DFT results

Task: estimate the r²SCAN result for TlSrCl3 in Pnma.
Answer: mass per unit volume 4.10 g/cm^3, ΔE vs. competing phases 28 meV per atom and atomisation energy per atom 3.72 eV atom⁻¹

Task: estimate the r²SCAN result for trigonal In3HgSr2 in P3m1, #156.
Answer: modulus of elasticity in shear 26 GPa and modulus of elasticity in tension 63 GPa

Q: What does DD-r2SCANH with spin-orbit coupling give for tetragonal MoAl2O6 in P42/mnm, #136?
A: The DD-r²SCANH direct–fundamental gap difference E_g,dir − E_g is 0.00 eV.

Q: What does r²SCAN give for Ba in Im-3m (no spin)?
A: The mass per unit volume is 3.50 g/cm^3, the atomisation energy per atom is 2.03 eV atom⁻¹ and the D(E_F) is 1.159 per eV per atom.
As measured, Ba (Im-3m) has a density of 3.6 g/cm³ (298 K, from structural data) and a cohesive energy of 42 kcal/mol (298 K).

Q: What does r²SCAN give for NZP-type NaZr2As3O12?
A: The net magnetization is 0.00 μB/atom.

Q: What does py-sc-fermi, on r2SCAN+rVV10's energies with HSE06's band edges give for rhombohedral InNaSe2 in R-3m, #166?
A: The log₁₀ N_D (dissolved donors, cm⁻³) is 19.0, the log₁₀ of the 300 K free-electron density in electrons per cubic centimeter is 18.2 and the E_C − E_F at 300 K is 0.06 eV.

Task: estimate the DD-RSH-CAM result for rhombohedral Al4C3.
Answer: theoretical bandgap difference (lowest direct − fundamental, DD-RSH-CAM) 0.74 eV

Task: estimate the r²SCAN result for the (211) surface plane of orthorhombic Ti4CO in Imma, #74.
Answer: specific surface energy 2.17 J m⁻²

Q: What does r²SCAN give for monoclinic Ga3ZnCu6 in P21/m, #11?
A: The heat of formation is -0.09 eV atom⁻¹.

Q: What does r²SCAN give for cubic PdNb3 in Pm-3n, #223?
A: The heat of formation is -0.16 eV atom⁻¹.

Task: estimate the r2SCAN+rVV10 result for Ba3Sn4Bi in I4/mcm.
Answer: heat of formation -0.80 eV atom⁻¹

Task: estimate the r²SCAN result for monoclinic Y5Te7 in C2/m, #12.
Answer: theoretical E_gap 0.00 eV